DyPt2Sn [P6_3/mmc]; DFT (PBE) (remark: 4f moments left out); net moment 0.00 μB/atom
Y2PtSn [P2_1/m]; r2SCAN meta-GGA; net moment 0.00 μB/atom
TcMnP [Pnma]; r2SCAN meta-GGA; net moment 0.00 μB/atom
Ba2Bi2Te [Fmmm]; DFT (PBE); net moment 0.00 μB/atom
Rb2CuAuBr6 [P2_1/c]; HSEsol; net moment 0.00 μB/atom
YbNi4Au [F-43m]; r2SCAN meta-GGA (remark: the magnetic order is undecided); net moment 0.38 μB/atom
Cs2KScBr6 [Fm-3m]; r2SCAN meta-GGA; net moment 0.00 μB/atom
Li2ZnGeS4 [Pc]; r2SCAN meta-GGA; net moment 0.00 μB/atom
Lu2Ti2O5Se2 [Cmmm]; r2SCAN meta-GGA; net moment 0.00 μB/atom
YMgAg [P-62m]; r2SCAN meta-GGA; net moment 0.00 μB/atom
Li7ZnB2 [P-6]; DFT (PBE); net moment 0.00 μB/atom
KAuBr3 [C2/m]; r2SCAN+rVV10; net moment 0.00 μB/atom
BaSc2Se4 [Cmcm]; r2SCAN+rVV10; net moment 0.00 μB/atom
tetragonal ZrOS [P4/nmm]; r2SCAN meta-GGA; net moment 0.00 μB/atom
Sr2BiTaO6 [I4/m]; r2SCAN meta-GGA; net moment 0.00 μB/atom
LaIr5B4 [P2/m]; DFT (PBE); net moment 0.00 μB/atom
MgBeH4 [C222_1]; HSE06 hybrid DFT; net moment 0.00 μB/atom
NaAlVO4 [Cmc2_1]; DFT (PBEsol); net moment 0.00 μB/atom
CuFeInO4 [Cm]; r2SCAN+U; net moment 0.00 μB/atom
Gd4Ga2O [I4/mmm]; r2SCAN meta-GGA; net moment 0.05 μB/atom
CsAl(CN2)2 [I4/mcm]; r2SCAN+rVV10; net moment 0.00 μB/atom
SrY2TiO6 [P2_1]; r2SCANh; net moment 0.00 μB/atom
CuCoO3 [R32]; r2SCANh; net moment 0.40 μB/atom
TaIr [Cmcm]; DFT (PBE); net moment 0.00 μB/atom